With a search for hops corrected in HSE06 (with a learned potential, which alone relaxed some or all structures), we obtain for wolframite-type indium orthotantalate a HSE06 migration barrier of interstitial Cu along the lowest-energy path of 0.424 eV.
Calculations on MgAl2GeN4 [Pc, monoclinic] (ion: Cu, by: interstitial, directions: 1) with HSE06 (on a learned potential's structures, which DFT didn't relax again where its forces were small, with any size correction from that potential's own relaxations, and in HSE06's lattice) yield a HSE06 migration barrier of interstitial Cu along the lowest-energy path of 0.325 eV.
Calculations on nickel orthovanadate [Cmce, orthorhombic] with HSE06 (on a learned potential's structures, which DFT didn't relax again where its forces were small, with any size correction from that potential's own relaxations, and in HSE06's lattice) yield a HSE06 migration barrier of interstitial Cu along the lowest-energy path of 0.739 eV.
With HSE06 (on a learned potential's structures, which DFT didn't relax again where its forces were small, with any size correction from that potential's own relaxations, and in HSE06's lattice), we obtain for LaFeTeO6 [P312] (ion: Cu, by: interstitial, directions: 1) a HSE06 migration barrier of interstitial Cu along the lowest-energy path of 0.239 eV.
Calculations on Sr4Ti3O10 [I4/mmm, tetragonal] with HSE06 (on a learned potential's structures, which DFT didn't relax again where its forces were small, with any size correction from that potential's own relaxations, and in HSE06's lattice) yield a HSE06 migration barrier of interstitial Cu along the lowest-energy path of 0.151 eV.
Calculations on pyrochlore Y2Ge2O7 [Fd-3m] with a search for hops corrected in HSE06 (with a learned potential, which alone relaxed some or all structures) yield a HSE06 migration barrier of interstitial Cu along the lowest-energy path of 1.961 eV.
Calculations on Ba2CoSi2O7 [P-421m, tetragonal] with HSE06 (on a learned potential's structures, which DFT didn't relax again where its forces were small, with any size correction from that potential's own relaxations, and in HSE06's lattice) (remark: here with no correction for the supercell's size) yield a HSE06 migration barrier of interstitial Cu along the lowest-energy path of 0.531 eV.
Calculations on thortveitite-type indium pyrosilicate with a search for hops corrected in HSE06 (with a learned potential, which alone relaxed some or all structures) yield a HSE06 migration barrier of interstitial Cu along the lowest-energy path of 0.723 eV.
With a search for hops corrected in HSE06 (with a learned potential, which alone relaxed some or all structures), we obtain for Ca3MgGe2O8 [P21/c] a HSE06 migration barrier of interstitial Cu along the lowest-energy path of 0.349 eV.
Calculations on CaVSiO5 [P21/c, monoclinic] (ion: Cu, by: interstitial, directions: 1) with HSE06 (on a learned potential's structures, which DFT didn't relax again where its forces were small, with any size correction from that potential's own relaxations, and in HSE06's lattice) yield a HSE06 migration barrier of interstitial Cu along the lowest-energy path of 1.012 eV.
With a search for hops corrected in HSE06 (with a learned potential, which alone relaxed some or all structures), we obtain for Sr6HfO8 [Fm-3m, cubic] (remark: here with no correction for the supercell's size) a HSE06 migration barrier of interstitial Cu along the lowest-energy path of 2.341 eV.
Calculations on orthorhombic FeGaO3 [Pna21] with HSE06 (on a learned potential's structures, which DFT didn't relax again where its forces were small, with any size correction from that potential's own relaxations, and in HSE06's lattice) (remark: here with no correction for the supercell's size) yield a HSE06 migration barrier of interstitial Cu along the lowest-energy path of 0.343 eV.
With a search for hops corrected in HSE06 (with a learned potential, which alone relaxed some or all structures), we obtain for Fe3BO6 [Pnma] (remark: here with no correction for the supercell's size) a HSE06 migration barrier of interstitial Cu along the lowest-energy path of 0.925 eV.
With a search for hops corrected in HSE06 (with a learned potential, which alone relaxed some or all structures), we obtain for ilmenite-type calcium metastannate (ion: Cu, by: interstitial, directions: 1) a HSE06 migration barrier of interstitial Cu along the lowest-energy path of 1.811 eV.
Calculations on Ca2TaMoO6 [P21/m, monoclinic] with a search for hops corrected in HSE06 (with a learned potential, which alone relaxed some or all structures) yield a HSE06 migration barrier of interstitial Cu along the lowest-energy path of 0.699 eV.
With a search for hops corrected in HSE06 (with a learned potential, which alone relaxed some or all structures), we obtain for calcium pyroniobate [Fd-3m, cubic] a HSE06 migration barrier of interstitial Cu along the lowest-energy path of 1.827 eV.